{"formula": "tetragonal SmNiSb2", "sg": "P4/nmm", "xc": "r2SCAN", "mass per unit volume [g/cc]": 8.16, "decomposition energy ΔEd (compound minus competing phases) [meV/atom]": 50, "DOS(EF) [per eV per atom]": 0.59}